Calculated properties

According to dielectric-dependent r²SCAN hybrid on r²SCAN geometries, interstitial Cu at the Frank partial of vacancy type in Si (silicon) (space group Fd-3m) (Burgers vector 1/3⟨111⟩, line along ⟨110⟩, fault plane (111), core structure: 5/7 ring, with every atom fourfold, one defect per 15.4 Å of line) (remark: the same calculation in r2SCAN missed its lab check) has a binding energy to the dislocation (positive if they attract, charge +1) of 0.49 eV. According to r2SCAN, the substitutional Si-Cl pair (both on Mo sites) in Mo (molybdenum) (space group Im-3m) (supercell with 108 lattice sites) has a Si-Cl distance (in the most stable configuration found) of 3.15 Å. According to PBEsol on HSE06 geometries, a Ru_Al center in α-alumina (charge +2, spin 3/2, about C3 symmetry, nucleus: Al with 6 O at 1.82 to 2.05 Å, 3.6 Å from the atom with the most spin, mean of 3 alike) (remark: the isotropic part lacks core polarization) has an isotropic ²⁷Al hyperfine coupling a of 2.10 MHz and an axial ²⁷Al hyperfine coupling b (A∥ = a + 2b) of 0.70 MHz. At the harmonic transition-state theory on RPBE//rev-vdW-DF2 level, I elimination from SiI2OC(CH3)(CHC(CH3)(O))* on Ni/Si-terminated NiSi(010), lattice axes ordered b < a < c, yielding SiIOC(CH3)(CHC(CH3)(O))* + I* (remark: the barrier may be too low, as DFT didn't follow the whole path; may include a sideways shift of the top layer, which this method favours) shows a log10 of the forward rate constant in s⁻¹ (200 °C) of 5.8, a log10 of the forward rate constant in s⁻¹ (300 °C) of 7.0, a log10 of the forward rate constant in s⁻¹ (400 °C) of 7.8 and a log10 of the backward rate constant in s⁻¹ (300 °C, per site at unit coverages) of 3.9. At the HISS level, the Mg_Hf–Ti_Hf pair in monoclinic hafnium oxide (space group P21/c) (net spin moment: 1 μB for charge -1, 0 μB for charge -2) (remark: one charge is never the lowest (negative U); such values missed their lab check) shows an emission width at 0 K (electron capture at charge -1) of 0.58 eV. According to G0W0@ωB97X-D3(BJ)//ωB97X-D3(BJ), gaseous BCl2Br (name: bromodichloroborane) (remark: not checked against measurements) has a binding energy of occupied level 8 (counted from the highest, with levels of like energy grouped) of 24.8 eV, a binding energy of occupied level 9 (counted from the highest, with levels of like energy grouped) of 25.9 eV and a binding energy of occupied level 10 (counted from the highest, with levels of like energy grouped) of 27.0 eV. According to harmonic transition-state theory on optB88-vdW//rev-vdW-DF2, the reaction TaF* → Ta* + F* on Al-terminated Al3Ta(110) precovered with 9.3 C per nm² (1.4 nm² cell) (remark: the same calculation in rev-vdW-DF2 missed its lab check on clean surfaces' barriers; the surface itself rearranges; the layer rearranges into a lower form than its reference; an adsorbed state may be short-lived; the layer has a lower arrangement that the search missed; the barrier may be too high, as the path starts above the reactants' lowest state; the saddle has no imaginary mode on a rigid slab; counts from the reactant's rearranged layer; the top may be too high, as its layer is in a higher form than the reactant's; the search may have missed a lower arrangement of the layer; may include a further rebuilding of the surface; the barrier may be too low, as DFT didn't follow the whole path) has a log10 of the forward rate constant in s⁻¹ (200 °C) of -4.7, a log10 of the forward rate constant in s⁻¹ (300 °C) of -1.7 and a log10 of the forward rate constant in s⁻¹ (400 °C) of 0.4. At the r2SCAN level, a regular Si-O bond near the HfSiO4/Si(001) interface (0.1 Å into the Si from interface 1, the upper (001) face of Si against HfSiO4, total charge 0, reaction: among the atoms of Si-O + H2O, a step that breaks O-H and forms Si-O and O-H) (remark: one path at one site in one model; not checked against measurements) shows an energy of the initial state relative to the neutral site alone and H2O in the gas of -0.28 eV and an energy of the final state relative to the neutral site alone and H2O in the gas of 0.94 eV. At the HISS level, interstitial H in non-crystalline In-Hf oxide of metal ratio In:Hf = 5:1 (remark: a learned potential made the glass; not checked against measurements; some of its traps are shallow in r2SCAN, and may ionise in a larger cell) shows a standard deviation over sites of the transition level (+1/-1) of 0.24 eV and a standard deviation over sites of the transition level (+1/-1, after any downhill hop at each charge) of 0.22 eV. At the B3LYP-D4/C-PCM level, the intermediate in the aqueous cleavage of the Si-C bond of Si(OH)3-CH3 (a cluster model of a low-k organosilicate) by HF (4 further explicit waters, etchant at 1 mol/L, associative path; at this point: adduct) shows a Si-C distance (bond to the leaving group) of 1.865 Å, a Si-F distance (new bond) of 1.724 Å and an angle between the new bond and the bond to the leaving group of 96 degrees. According to rev-vdW-DF2, the band of the antisymmetric deformation of CH3 bonded to Pt (mixed with the antisymmetric deformation of CH3 bonded to C; antisymmetric deformation of CH3 bonded to Ir; 5 modes per cell) at the reacting site after the step Pt(MeCp)Me3 → Pt(MeCp)Me2* + Me* on bare Ir(111) (1.0 nm² cell) (remark: not checked against measurements; other bonds also changed, which the equation doesn't show; the product may have lower forms) has an infrared intensity (per cell, field normal to the surface) of 1.4 km/mol. At the TASK on r²SCAN+rVV10 geometries level, (001)-oriented polar orthorhombic ZrO2 (space group Pca2_1) between short-circuited (110)-oriented molybdenum electrodes (8 cation planes thick, bcc Mo strained to fit the film, abrupt single-domain model, polarization counted from cubic fluorite, with 1/2 O removed and 1/2 F added for each outermost cation at its top interface, polarized away from the top interface) (remark: not checked against measurements) shows a shift of the top interface's electron barrier from the stoichiometric interface's of -0.05 eV.